Computed values

Crystal  System  Functional  Remark  Result
SO₂ on unpassivated, bare Ru(0001)  molecular adsorption, coverage 0.99 nm⁻²  r2SCAN+rVV10  -  net QTAIM charge of the adsorbate -0.80 e; ΔWF on adsorption 0.18 eV
dissociative attachment process e + H₃PO₄ → H⁻ + HOPO₂OH in the gas phase  parent molecule: phosphoric acid  B2GP-PLYP-D3(BJ)//ωB97X-D3(BJ)  not checked against measurements  0 K thermochemical limit for the reaction 4.26 eV
gaseous NbO(OMe)2⁺  singlet, cation of: dimethoxooxoniobium  ωB97X-D3(BJ)  -  shortest Nb–O bond length (central atom to ligand) 1.669 Å; longest center-to-ligand Nb–O distance 1.823 Å; smallest angle subtended at niobium by two bonded oxygen atoms 107 °; max. bond angle O-Nb-O 111 °
reaction Ti(N(CH3)2)2Cl2* → Ti(N(CH3)2)Cl2* + N(CH3)2* on Si-terminated C54-TiSi2(111)  -  rev-vdW-DF2  -  Ti-N bond length in the transition state (breaking bond) 3.17 Å; ν‡ (magnitude of the imaginary frequency, fixed slab) 109 cm⁻¹; net charge on the adsorbate at the saddle point (Bader partitioning) -0.99 e; ZPE correction to the forward barrier -0.04 eV
SiOCH, modeled as methylated amorphous SiO₂ with 2.8 Si-CH₃ and 1.4 OH per nm²  reaction O-H* + Hf(NMe2)4 → O-Hf(NMe2)3* + HNMe2 (Hf(NMe2)4 = tetrakis(dimethylamido)hafnium), 1.45 nm² of surface per supercell  r2SCAN+rVV10  one patch of a glass that a learned potential made; the slab may have a lower form  newly formed Hf-O bond length in the product 1.98 Å
the aqueous cleavage of the Si-N bond of Si(NH2)2(OH)-NHSiH3 (a cluster model of silicon nitride) by acetic acid  3 further explicit waters, etchant at 1 mol/L, associative path  ωB97M-V/SMD//B3LYP-D4  this method missed its lab check; in ωB97M-V/SMD it lies below a neighboring minimum, so is no barrier from that side  Gibbs free energy change at 25 °C from the isolated reactants to the third transition state (transfer of hydrogen) -8.0 kJ/mol
the gas-phase ion-pair formation e⁻ + MoOCl3 → MoOCl2⁺ + Cl⁻ + e⁻  -  B2GP-PLYP-D3(BJ)//ωB97X-D3(BJ)  not checked against measurements  0 K thermochemical limit for the reaction 8.95 eV
slab model of the orthorhombic Pca21 HfO₂ (011) surface (free-standing, 8 cation layers)  c-axis polarization, per 37 Å² cell: 1 extra F⁻ on the positive side, 1 extra H⁺ on the negative side  one-shot HSE06 on r2SCAN+rVV10 orbitals and geometries  not checked against measurements; sensitive to the arrangement of H; the k-mesh can miss a band edge  ionization energy at the positive polar face 8.97 eV; ionization potential (IP) of the negative polar face 6.41 eV; depth of the conduction band minimum below the vacuum level of the positive polar face 3.79 eV; χ (P⁻ surface) 1.23 eV; calculated electronic band gap (counting any surface states) 5.2 eV
the reaction AlHF* → AlF* + H* on W(110)  -  rev-vdW-DF2  -  Al-H bond length in the transition state (breaking bond) 2.10 Å; ν‡ (magnitude of the imaginary frequency, fixed slab) 460 cm⁻¹; net charge on the adsorbate at the saddle point (Bader partitioning) 0.20 e; ZPE correction to the forward barrier -0.06 eV
interstitial O near the interface of amorphous HfO2 on amorphous In3GaZn2O8  1.0 Å into the amorphous HfO2 from interface 1, bonded to 1 In + 2 O at charge +2, bonded to 1 Hf + 1 In + 1 Zn at charge -2  HISS  one site in one model; a metastable level in HSE06; the same calculation in HSE06 missed its lab check  (-1/-2) charge transition level above the a-In₃GaZn₂O₈ VBM 1.66 eV
free-standing (001) slab of monoclinic (P21/c) Hf₀.₅Zr₀.₅O₂ with 6 cation layers  alternating planes of hafnium and zirconium, uptake of 2 HCl per 27 Å² cell on each face  r2SCAN+rVV10  not checked against measurements; sensitive to the arrangement of H  avg. O bond length (O CN = 4, higher-E_vac side) 2.22 Å; average Bader charge of O bonded to 4 cations at the surface with the higher vacuum level -1.36 e; mean d(cation–OH) for OH bonded to 2 cations on the face with higher E_vac 2.07 Å; average Bader charge of OH bridging 2 cations on the termination with the higher vacuum level -0.65 e
amorphous InGaZnO₄ (a-InGaZnO₄)  O atom (of a hydroxyl; neighbours Ga at 1.91 Å (which has 5 O), In at 2.27 Å (6 O), In at 2.57 Å (6 O); H at 0.982 Å; 0.98 Å from the defect) at interstitial H (charge +1; as a hydroxyl; nearest metals Ga at 2.4 Å, In at 2.5 Å, In at 2.7 Å, In at 2.9 Å and In at 3.0 Å)  r²SCAN  not checked against measurements; a learned potential made the glass; without the cell's charged background, about 0.2 eV higher per unit of positive charge; with the core hole its sign may differ  initial-state O 1s core-level binding energy shift relative to the O average in the defect-free film 0.97 eV; initial-state oxygen 1s core-electron binding energy minus that of the same atom without the defect 1.38 eV